DFT results

Q: What does DD-RSH-CAM give for a N interstitial defect in t-tellurium?
A: The r_min(N–Te), charge state q = 0 is 2.00 Å and the r_min(N–Te), charge state q = -1 is 1.95 Å.

Q: What does r2SCAN+rVV10 give for a N interstitial defect in rhombohedral diantimony tritelluride in R-3m, rhombohedral?
A: The r_min(N–Te), charge state q = -1 is 2.07 Å and the r_min(N–Sb), charge state q = -3 is 2.09 Å.